Computed values

crystal  space group  functional  theoretical band gap [eV]
SnV₂C MAX phase  -  r2SCAN meta-GGA  0.00
Li3V5O8  R-3m  HSE06 hybrid DFT  0.54